When a Zn atom (neighbours O at 2.02, 2.06, 2.07 and 2.12 Å; H at 1.72 Å; nearest metal Zn at 2.82 Å; 1.72 Å from the defect) at an O vacancy holding one H (charge +1; as H on metal; the missing O was bonded to 2 Ga and 1 Zn; nearest metals Ga at 1.8 Å, Ga at 2.0 Å, Zn at 2.7 Å, Zn at 2.9 Å and Zn at 3.2 Å) in InGaZnO$_{4}$ (amorphous, quench rate = 3 K/ps) is calculated with HSE06 ΔSCF on r2SCAN geometries (remark: not checked against measurements; a learned potential made the glass; without the cell's charged background, about 0.2 eV higher per unit of positive charge), the Zn 2p core-level shift (CLS) from the mean Zn binding energy in the pristine film is -0.12 eV. When Mg-doped Σ5 (310)[001] symmetric tilt grain boundary of bcc Mo (replacing molybdenum 1.2 Å from the grain-boundary plane, one solute atom for every 0.78 nm²) is calculated with r²SCAN (remark: this method missed its lab check), the E$_{seg}$ relative to a substitutional site in bulk Mo (negative if bound) is -0.16 eV.